DFT results

We ran transition-state theory on r2SCAN+rVV10 on the reaction RuCpEt(CO)2 → Ru(C5H5)Et(CO)* + CO (RuCpEt(CO)2 = dicarbonyl(cyclopentadienyl)(ethyl)ruthenium) on amorphous SiO2 with 4.1 OH per nm² (1.45 nm² cell, gas at 10 Pa) (remark: this method missed its lab check on sticking probabilities; one patch of a glass that a learned potential made; the slab has a lower form; with estimated vibrations) and found that its lg(A/s⁻¹) for the forward reaction of the adsorbed reactant, T = 250 °C is 14.4 and its log k (base 10, k in s⁻¹) for the surface reaction from the adsorbed state at 250 °C is -8.2.

When the reaction RuCp2 → C10H9Ru* + H* (by C-H scission, with the H going to the surface's N; RuCp2 = bis(cyclopentadienyl)ruthenium) at a full inhibitor layer of butanal (bound by butanal → C4H7O* + ½ H2; 5.6 per nm²), less one molecule per cell, on bare TiN(100) surface (supercell area 1.78 nm², p_gas = 10 Pa) is calculated with transition-state theory on r2SCAN+rVV10 (remark: not checked against measurements; a spectator ligand has slipped on or left its metal; an unconfirmed saddle; with estimated vibrations), the lg(A/s⁻¹) for the forward reaction of the adsorbed reactant, T = 250 °C is 12.8 and the log k (base 10, k in s⁻¹) for the surface reaction from the adsorbed state at 250 °C is -19.0.